DFT results

Mg4Ge3Se5Te2 [R3m, no. 160], -1% biaxial strain in the (0001) plane by r2SCAN meta-GGA => directional harmonic mean hole mass ⟨1/m_h*⟩⁻¹ 0.734 m_e, elastic strain energy 1.797 meV atom⁻¹, average in-plane normal stress (+ tensile, − compressive) -1.230 GPa
C34H20F4O2 [P-1, no. 2], at 1.5 GPa by PBEsol+D3(BJ) (remark: doubtful) => directional harmonic mean hole mass ⟨1/m_h*⟩⁻¹ 1.475 m_e
ZnSb2O6 [C2/m, no. 12], at 15 GPa by r2SCAN meta-GGA (remark: doubtful) => directional harmonic mean hole mass ⟨1/m_h*⟩⁻¹ 1.214 m_e
CO2 [Pa-3], at 1.5 GPa by DFT-LDA (remark: doubtful) => directional harmonic mean hole mass ⟨1/m_h*⟩⁻¹ 4.151 m_e
LaYScAlO6 [R3, no. 146], -1.5% uniaxial strain along [11-20] by DFT-LDA (remark: doubtful) => directional harmonic mean hole mass ⟨1/m_h*⟩⁻¹ 1.812 m_e
Ag6AsPS6 [R3, no. 146], at 1 GPa by r2SCAN meta-GGA => directional harmonic mean hole mass ⟨1/m_h*⟩⁻¹ 0.529 m_e
monoclinic Cu2GeS3, -3% biaxial strain in the (100) plane, other dimensions held by DFT (PBEsol) => directional harmonic mean hole mass ⟨1/m_h*⟩⁻¹ 0.252 m_e, average in-plane normal stress (+ tensile, − compressive) -6.971 GPa
Al2TeSe4 [C2/m, no. 12], on the lattice of Ga2TeSe4 by r²SCAN+D3(BJ) => directional harmonic mean hole mass ⟨1/m_h*⟩⁻¹ 0.691 m_e